(001)-oriented BaPt(PO4)2 surface (C2/m), top layer half a plane of Ba, then O, from the bulk band edges; HSE06 hybrid DFT; CBM depth below vacuum: 0.75 eV
škáchaite (CaCo(CO3)2), (10-14)-oriented surface, top layer O, then O and C, from the bulk band edges; HSE06 hybrid DFT; CBM depth below vacuum: 2.24 eV
(0001)-oriented PtP2O6F2 surface (P-3), top layer F, then P, from the bulk band edges; r2SCAN+rVV10; CBM depth below vacuum: 5.02 eV
LaNiSb (F-43m), (110) surface, ending in LaNiSb over LaNiSb, from the bulk band edges; HSE06 hybrid DFT; CBM depth below vacuum: 2.77 eV
sodium manganese oxide Na5MnO4 (Pmn21), (100)-oriented surface, top layer NaMnO2, then Na, from the bulk band edges; HSE06 hybrid DFT; CBM depth below vacuum: 1.46 eV
(100)-oriented RhAsO4 surface (I41md), top layer O, then RhAsO2, from the bulk band edges; r2SCAN meta-GGA; CBM depth below vacuum: 6.23 eV
(10-10)-oriented NaTb(SO4)2·H2O surface (P3121), top layer O, then 3 O, H (out of OH), half a plane of H, S, NaTbO, S, half a plane of H and OH, from the bulk band edges; HSE06 hybrid DFT (remark: 4f levels left out); CBM depth below vacuum: 0.80 eV
(001)-oriented Sr8RhSi2O14 surface (C2), top layer SrO, then O, from the bulk band edges; r2SCAN meta-GGA; CBM depth below vacuum: 2.85 eV